Simulation summary

compound	space group	system	method	remark	result
e + CuFCl → F + CuCl+ + 2e (dissociative ionization, gas phase)	-	-	ωB97M-V//ωB97X-D3(BJ)	not checked against measurements	reaction threshold energy from thermochemistry at 0 K 13.35 eV
aqueous species Fe(OH)4²⁻	-	tetrahedral, quintet	B3LYP-D4/C-PCM with 12 explicit outer waters	-	mean bond length ⟨Fe–OH⟩ 2.020 Å; average number of HBs donated to the outer solvating waters 3; mean count of accepted hydrogen bonds from outer-sphere water 8
In–As bond-breaking step in the wet etching of InAs (modeled by the In(OH)2(H2O)-AsH2 cluster) by CH3COOH(aq)	-	1 M etchant, 3 more waters treated explicitly, bond from the metal to the incoming group forms first	ωB97M-V/SMD//B3LYP-D4	this method missed its lab check; includes the metal's uptake of water; the metal may hold too few waters	Gibbs free energy of the reactant complex relative to the separated reactants at 25 °C -16.9 kJ mol⁻¹; ΔG_TS1 relative to the sum of the isolated reactants (In–O bond making, T = 25 °C) -3.6 kJ mol⁻¹; free energy of intermediate 1 (bond not yet cleaved, new ligand other than water bound to the metal) at 25 °C with respect to the separated reactants -33.7 kJ mol⁻¹; ΔG‡ of TS2 (In–O bond making with H transfer, 25 °C) measured from the separated reactants 62.2 kJ mol⁻¹; G_rel of intermediate 2 after coordination of a new non-water ligand to the metal and before bond cleavage (25 °C, reference: separated reactants) 2.2 kJ mol⁻¹; ΔG(separated reactants → In-O cleavage TS3) at 25 °C 36.3 kJ mol⁻¹
monoclinic Ga2O3	-	phosphorus dopant on a gallium site, defect charge +2, Ga site with coordination number 4, local symmetry Cs	HSE06 at r2SCAN's lattice	-	interatomic distance d_P–O from the defect P, averaged over 4 adjacent O atoms 1.554 Å
neutral Ga atom interacting with a neutral Lu atom in vacuum	-	lowest-energy state found, separate α and β spatial orbitals	scalar-relativistic Hartree-Fock	unlike r2SCAN's	net number of unpaired spins at a separation of 0.9 Å 4; net number of unpaired spins at a separation of 1 Å 4; net number of unpaired spins at a separation of 1.1 Å 4; net number of unpaired spins at a separation of 1.2 Å 2; net number of unpaired spins at a separation of 1.3 Å 2; net number of unpaired spins at a separation of 1.4 Å 2
α-cristobalite SiO2(101) surface with 4.9 single silanol groups/nm²	-	reaction O-SiH3* + NH2 → O-SiH2* + NH3 (hydrogen abstraction by a radical; following O-H* + SiH3(NiPr2) → O-SiH3* + HNiPr2; the grafted Si is bonded to one O of the surface), computational cell spanning 1.63 nm^2	HSE06-D3(BJ)//r2SCAN+rVV10 with a CCSD(T) cluster correction	not checked against measurements; depends by tenths of an eV on whether the radical is hydrogen-bonded; depends on whether the radical takes a hydrogen bond	activation energy from the adsorbed state 0.43 eV; relative energy of the TS (separated reactants = 0) -0.03 eV; activation barrier for the reverse reaction, starting from the adsorbed products 1.21 eV; overall activation energy (maximum energy increase from any state to any later state, including desorption) 0.56 eV
clean, distorted cubic TaN(100) surface	-	surface Ta atom (bonded to 5 N, and to N of the adsorbate; 0.6 Å below the adsorbate-free surface's top heavy atom) beside reacted N2O (split into N2 (on Ta) and O (on Ta)), adsorbate coverage of 0.65 per nm²	r2SCAN ΔSCF on r2SCAN+rVV10 geometries	its lab check passed, but had no case like this; the thin slab distorts; the surface is metastable, as it has a lower form; the slab is probably too thin, so it may be 0.4 eV off; other products may be lower	Ta 4f7/2 binding energy shift relative to the substrate peak -0.21 eV; Ta 4f7/2 initial-state shift vs. the substrate line -0.33 eV; final-state term of ΔEB(Ta 4f7/2) relative to the substrate peak 0.12 eV
Pb2 Y1	Cmcm	crystal structure from r2SCAN, cell edges c, a, b in order of increasing length	r2SCAN+SOC	-	resistivity–mean free path product for transport along a, constant-λ approximation 17.5 ×10⁻¹⁶ Ω m²; resistivity–mean free path product for transport along b, constant-λ approximation 22.1 ×10⁻¹⁶ Ω m²; product of bulk resistivity and electron mean free path for current along c, with constant mean free path 14.0 ×10⁻¹⁶ Ω m²; ρλ product (constant mean free path, from the direction-averaged conductivity) 17.3 ×10⁻¹⁶ Ω m²
Ir	Fm-3m	substitutional tungsten impurity	DFT (r2SCAN)	not checked against measurements	solution energy of W relative to bulk W -1.30 eV
clean (100) surface of TiN	-	tricarbonyl(2,3-dimethylbutadiene)ruthenium adsorbed on a full inhibitor layer of ethanol (bound by EtOH → C2H5O* + ½ H2; 6.7 per nm²), 1.78 nm² periodic slab model	r2SCAN+rVV10	-	interatomic distance of the closest molecule–inhibitor hydrogen–hydrogen pair 2.15 Å; vertical position of the precursor's Ru atom relative to the topmost non-hydrogen atom of the unperturbed layer, positive above 3.8 Å; net QTAIM (Bader) charge of the adsorbed species -0.01 e
amorphous In-Ga-Zn oxide (In:Ga:Zn = 2:1:3)	-	O atom (bonded to 1 In and 3 Zn; 3.18 Å from the defect) at an O vacancy (charge 0; the missing O was bonded to 1 In, 1 Ga and 2 Zn; nearest metals Ga at 1.7 Å, In at 1.9 Å, Zn at 2.0 Å, Zn at 2.6 Å and Ga at 2.8 Å)	DFT (r2SCAN)	not checked against measurements; a learned potential made the glass; it may ionize in a larger cell; with the core hole its sign may differ	initial-state O 1s core-level shift (CLS) from the mean O binding energy in the defect-free film -0.12 eV; initial-state O 1s core-level shift (CLS) from the same atom's binding energy in the pristine structure -0.41 eV
H-covered 4H-SiC(000-1) surface with steps one bilayer high	-	reaction SiH2(g) + H* → SiH3* (insertion in a surface bond) at a surface Si atom at a step's edge, 2.62 nm² simulation cell	r2SCAN+rVV10	-	d(Si–Si) at the TS (bond formed) 2.43 Å; R(Si-H) in the transition-state geometry, new bond 1.58 Å; TS bond length of the Si–H bond that is cleaved 1.92 Å; lower bound on the imaginary mode frequency at the first-order saddle point 479 cm-1
gas-phase dissociative electron attachment e⁻ + SiH2(SMe2) → SiH2⁻ + Me2S	-	-	r2SCAN-D4//ωB97X-D3(BJ)	not checked against measurements	reaction threshold energy from thermochemistry at 0 K -0.03 eV
gas-phase dissociative electron attachment e⁻ + TiCl2(NMe2) → TiCl2 + NMe2⁻	-	-	PBE0-D3(BJ)//ωB97X-D3(BJ)	not checked against measurements	reaction threshold energy from thermochemistry at 0 K 2.99 eV
second transition state in the aqueous cleavage of the Si-Cl bond of Si(OSiH3)2(OH)-Cl (a cluster model of SiO2 with leftover Cl) by HF	-	3 further explicit waters, etchant at 1 mol/L, associative path; at this point: Si-Cl breaks	ωB97M-V/SMD//B3LYP-D4	-	Wiberg bond order between the central Si and the leaving Cl 0.33; central Si atomic charge (IAO) 1.88 e; IAO charge on the leaving Cl -0.67 e
m-ZrO2	-	rhenium dopant on a zirconium site, net spin moment: 2 μB for charge -1, 1 μB for charge -2, metastable defect configuration for charge -1	DD-r2SCAN	one charge is never the lowest (negative U); the spin is unsure; the host also self-traps holes; such values missed their lab check	vertical emission energy for recombination of a valence band hole with the defect in charge state -2 4.24 eV
CF3CO(a) → CF3(a) + CO(a) on iodine-precovered rhodium (111) at 4.0 I nm⁻²	-	periodic surface cell of 1.01 square nanometres	rev-vdW-DF2	-	C–C separation in the transition state of the bond undergoing scission 2.11 Å; absolute value of the transition-state imaginary frequency, frozen slab 346 cm-1; net charge on the adsorbate at the saddle point (Bader partitioning) -0.67 e; ΔE_ZPE‡ for the forward reaction -0.09 eV
As1 In1	F-43m	1/2[1-10](111) slip, shuffle-set slip, 10×10²⁰ valence-band holes per cubic centimeter	LDA on r2SCAN geometries	not checked against measurements	γus (normal relaxation only) 747 mJ/m²
Ni(CH2CHCH2)Cp adsorbed on Ni/Si-terminated NiSi(010) (axes b < a < c)	-	-	detailed balance with unit sticking on rev-vdW-DF2	this method missed its lab check on binding energies	log10 of the thermal desorption rate constant k_des in s⁻¹ at 200 °C -4.1; log10 of the thermal desorption rate constant k_des in s⁻¹ at 300 °C -0.2; log10 of the thermal desorption rate constant k_des in s⁻¹ at 400 °C 2.5
a-InGaZnO (In:Ga:Zn = 1:3:6)	-	O atom (bonded to 1 Ga and 2 Zn; 3.16 Å from the defect) at an O vacancy (charge 0; the missing O was bonded to 1 In, 2 Ga and 1 Zn; nearest metals Ga at 1.7 Å, Ga at 1.7 Å, Zn at 1.8 Å, In at 2.7 Å and Ga at 3.2 Å)	DFT (r2SCAN)	such values missed their lab check; a learned potential made the glass	oxygen-17 quadrupolar coupling C_Q 5.38 MHz; ηQ 0.82
formation of SiH3SiH2* and SiH2* from SiH3SiH2SiH2* on (021)-oriented C49-TiSi2 with silicon termination (axis convention a < c < b)	-	-	optB88-vdW//rev-vdW-DF2	the same calculation in rev-vdW-DF2 missed its lab check	activation energy from the adsorbed reactant 0.68 eV
otherwise clean (10-10) surface of β-Si3N4 at an adsorbed HF coverage of 0.8 nm⁻²	-	in-plane supercell area: 1.32 nm2	r2SCAN+rVV10	a rebuilt layer, which a real surface needn't reach	ΔV_vac relative to the unmodified surface, referenced to the bulk-like potential in the slab interior -0.09 eV
a free-standing (111) film of 2 cation layers cut from polar orthorhombic (Pca21) Hf0.5Zr0.5O2	-	polar axis c, Hf and Zr in alternate planes, with 1 × (OH⁻ added on the positive face and H⁺ added on the negative face) per 45 Å² cell	HSE06 on r2SCAN+rVV10 geometries	not checked against measurements; sensitive to the arrangement of H	ΔE_vac (P+ surface minus P− surface) 0.42 eV; ionisation energy change ΔIE from the bare film (bulk band-edge reference, two-face average) -0.47 eV
Si-substituted rutile TiO2 (4 Si_Ti per 8-f.u. cell)	-	single SQS, zero stress, space group Cm, ideal rutile axes with a ≤ b	r2SCAN+rVV10	not checked against measurements; the cell is polar, so this may be a frozen ferroelectric's response; undoped rutile TiO2 comes out much too soft; includes local shifts around the defects	polarization estimated from nominal ionic charges 10.9 μC cm⁻²